{"compound": "α-cristobalite SiO2(101) slab with single (Q3) silanols at a coverage of 4.9 nm⁻²", "system": "O atom (in C12H29HfO4; bonded to H, C and Hf; donating an H bond to O) of reacted Hf(OiPr)4 (turned into C12H29HfO4 (with H from the slab, on O)), adsorbate coverage of 0.61 per nm²", "method": "PBEsol ΔSCF on r2SCAN+rVV10 geometries", "remark": "its lab check passed, but had no case like this; other products may be lower", "O 1s XPS binding energy referred to the vacuum level of the surface before adsorption and calibrated to a single measured peak [eV]": 538.40, "O 1s relative binding energy (substrate line set to zero) [eV]": 0.45}